Simulation summary

cubic SrV2O6 (Fm-3m) (in the unit cell of CaV2O6) was studied in r2SCAN, where its calculated band gap equals 0.20 eV.
Within GW (G₀W₀@PBEsol), trigonal In3GaSe3S (P3m1) (under biaxial strain of +1% in the (0001) plane) is found to have a calculated band gap of 0.83 eV.